Computed values

| crystal | symmetry | case | method | result |
|---|---|---|---|---|
| LiTi2Fe2Rh4Sn3 | I4/mmm | double counting: fixed, bands: pbesol, kelvin: 600 | PBEsol+DMFT at 600 K with a fixed double counting, paramagnetic | E_g (DMFT, paramagnetic) 0.0 eV; mass enhancement m*/m from DFT+DMFT 1.68; electronic specific heat coefficient γ per formula unit from dynamical mean-field theory 32.4 mJ/(mol K²); largest long-time local moment (z component, paramagnetic DMFT) 0.65 μ_B; max. local √⟨m_z²⟩ (DMFT) 1.81 μ_B |
| monoclinic LuScMn2Si2 | P2_1/c | - | r²SCAN | volume per atom 17.2 Å³/atom |
| monoclinic Li4Mn3Ga2Te9(20-1) surface | C2 | - | r²SCAN | workfunction 5.32 eV |
| monoclinic GeIr2O7 | C2/c | - | r²SCAN | magnetic moment per atom 0.00 μ_B/atom |
| rhombohedral Na2MnNb2O5 | R3m | - | r2SCAN+U | stabilization energy of the most stable spin configuration found, collinear or not, relative to the trial's own configuration 24.0 meV per magnetic atom; energy lowering due to spin noncollinearity with the structure frozen 35.8 meV per magnetic atom; angle between the nearest non-collinear spins 120 °; energy gain of noncollinear order over the lowest collinear state 24.0 meV per magnetic atom; energy gain of noncoplanar order over the lowest coplanar or collinear state 0.0 meV per magnetic atom; energy gain of the most stable spin configuration, collinear or otherwise, over ferromagnetic alignment 281 meV per magnetic atom |
| Co2Au2Se5 | P63/mmc | - | r2SCAN+rVV10 | theoretical density 8.86 g/cm^3; energy above the convex hull of competing phases 150 meV atom⁻¹; cohesive energy 3.57 eV atom⁻¹; total density of states (TDOS) at E_F 0.53 per eV per atom |
| monoclinic Sc2MgGeP4 | P2_1 | - | r2SCAN+rVV10 | magnetic moment per atom 0.00 μ_B/atom |
| orthorhombic CuZnCoFeS4 | P222_1 | - | r2SCAN+rVV10 | theoretical density 4.25 g/cm^3; energy above the convex hull of competing phases 19 meV atom⁻¹; cohesive energy 4.12 eV atom⁻¹ |